Q: What does transition-state theory on optB88-vdW//r2SCAN+rVV10 give for bis(ethylcyclopentadienyl)ruthenium adsorbed on a full inhibitor layer of (3-aminopropyl)triethoxysilane (bound by APTES + H* → SiC7H18NO2* + C2H6O; 0.7 per nm²) on methyl-terminated amorphous SiO2 with residual OH (2.8 Si-CH3 and 1.4 OH per nm²), a model of SiOCH (slab cell with a surface area of 1.45 nm²) (remark: not checked against measurements; one patch of a glass that a learned potential made; the slab may have a lower form; with estimated vibrations)?
A: The molecular desorption activation energy from the local Arrhenius slope at 250 °C is 1.02 eV, the log10 of the molecular desorption rate constant in s⁻¹ at 150 °C is 6.1, the log10 of the molecular desorption rate constant in s⁻¹ at 250 °C is 8.4 and the log10 of the molecular desorption rate constant in s⁻¹ at 350 °C is 10.0.

Q: What does transition-state theory on r2SCAN+rVV10 give for the reaction Hf(MeCp)2Me2 → C14H19Hf* + H* (by C-H scission; Hf(MeCp)2Me2 = dimethylbis(methylcyclopentadienyl)hafnium) at a full inhibitor layer of (dimethylamino)trimethylsilane (bound by SiMe3(NMe2) → SiC5H14N* + ½ H2; 1.9 per nm²) on Ru (0001), bare (supercell area 1.57 nm², p_gas = 10 Pa) (remark: not checked against measurements; the inhibitors move aside, over an unknown barrier; with estimated vibrations)?
A: The Arrhenius E_a of the reaction from the adsorbed state at 250 °C is 0.97 eV, the log10(A / s⁻¹) for the reaction from the adsorbed state at 250 °C is 11.2, the log10 of the surface reaction rate constant relative to the adsorbed state, k in s⁻¹, T = 250 °C is 1.9, the log k_b (base 10, backward reaction, s⁻¹) at 250 °C is 6.0 and the log10 of the reaction probability per impingement at T = 250 °C is -10.4.

Q: What does optB88-vdW//r2SCAN+rVV10 give for (1,3-cyclohexadiene)(p-cymene)ruthenium adsorbed on a full inhibitor layer of butanethiol (bound by BuSH → C4H9S* + ½ H2; 5.6 per nm²) on bare TiN(100) (1.78 nm² cell) (remark: not checked against measurements; its electronic state is in doubt; the reference layer relaxed to a lower form)?
A: The non-dissociative adsorption energy (negative if bound) is -0.75 eV.

Q: What does optB88-vdW//r2SCAN+rVV10 give for the reaction [C6H5N]H* + Ru(EtCp)2 → [C6H5N]Ru(EtCp)* + EtCpH (Ru(EtCp)2 = bis(ethylcyclopentadienyl)ruthenium) at a full inhibitor layer of aniline (bound by aniline + OH* → C6H6N* + H2O; 4.6 per nm²) on surface-hydroxylated (-111)-oriented monoclinic HfO2 carrying 2.3 terminally bound and 2.3 bridged OH per nm² (slab cell with a surface area of 1.31 nm²) (remark: not checked against measurements; from a constrained structure, not a true saddle)?
A: The transition-state energy relative to the separated reactants is 9.91 eV and the E_TS − E_IS, with the adsorbed state as initial state (IS) is 10.70 eV.

Q: What does transition-state theory on rev-vdW-DF2//r2SCAN+rVV10 give for the reaction Mo(C6H6)2 → C12H11Mo* + H* (by C-H scission) at a full inhibitor layer of butanethiol (bound by BuSH → C4H9S* + ½ H2; 6.1 per nm²) on bare W(110) (1.48 nm² cell, gas at 10 Pa) (remark: not checked against measurements; a structure isn't fully relaxed; from a constrained structure, not a true saddle; the inhibitors move aside, over an unknown barrier; with estimated vibrations)?
A: The log10 of the reaction probability per impingement at T = 250 °C is -64.0.

Q: What does rev-vdW-DF2//r2SCAN+rVV10 give for the reaction Ru(tmm)(CO)3 → Ru(tmm)(CO)2* + CO* (Ru(tmm)(CO)3 = tricarbonyl(trimethylenemethane)ruthenium) at a full inhibitor layer of octylphosphonic acid (bound by OctPO3H2 → PC8H18O3* + ½ H2; 5.4 per nm²), less one molecule per cell, on Cu (111), bare (slab cell with a surface area of 1.48 nm²) (remark: not checked against measurements; a structure isn't fully relaxed; a surface atom is drawn up, over an unknown barrier; from a constrained structure, not a true saddle; the inhibitors move aside, over an unknown barrier; the reference layer relaxed to a lower form)?
A: The transition-state energy relative to the separated reactants is 3.67 eV, the E_TS − E_IS, with the adsorbed state as initial state (IS) is 4.00 eV and the transition-state energy difference between the inhibited and uninhibited surfaces (inhibited − uninhibited, each at its best site) is 3.72 eV.

Q: What does r2SCAN+rVV10 give for the reaction Ru(acac)(CO)2* + H2 → RuH(CO)2* + Hacac on β-Si3N4(0001) with 6.0 OH and 6.0 NH per nm², carrying the product of O-H* + Ru(acac)2(CO)2 → O-Ru(acac)(CO)2* + Hacac (1.50 nm² cell) (remark: not checked against measurements; the precursor's own reaction is doubtful; the slab has a lower form)?
A: The E_TS − E_IS, with the adsorbed state as initial state (IS) is 0.81 eV, the transition-state energy relative to the separated reactants is 0.42 eV, the reaction energy from the separated reactants to the adsorbed products is -0.56 eV, the ΔE_rxn (separated reactants → separated products) is 0.76 eV and the energy cost of desorbing the volatile by-product is 1.32 eV.

Task: estimate the rev-vdW-DF2//r2SCAN+rVV10 result for Mo(CO)6 adsorbed on a full inhibitor layer of trimethoxy(phenyl)silane (bound by SiPh(OMe)3 + H* → SiC8H11O2* + CH4O; 1.8 per nm²), less one molecule per cell, on amorphous Al2O3 with 7.2 OH/nm² (slab cell with a surface area of 1.11 nm²) (remark: not checked against measurements; one patch of a glass that a learned potential made; the slab has a lower form).
Answer: non-dissociative adsorption energy (negative if bound) -0.65 eV

Q: What does r2SCAN+rVV10 give for the reaction HfCl4 → HfCl3* + Cl* at a full inhibitor layer of (dimethylamino)trimethylsilane (bound by SiMe3(NMe2) + H* → SiC3H9* + C2H7N; 2.8 per nm²), less one molecule per cell, on hydroxylated wurtzite ZnO(0001), with 5.6 bridging OH per nm² (1.44 nm² cell) (remark: the polar slab has an unscreened field)?
A: The Hf–O distance of the forming or breaking bond in the activated complex is 2.03 angstrom, the Cl–Zn distance of the forming or breaking bond in the activated complex is 2.40 angstrom, the Hf–Cl distance of the forming or breaking bond in the activated complex is 3.36 angstrom and the O–Zn distance of the forming or breaking bond in the activated complex is 3.12 angstrom.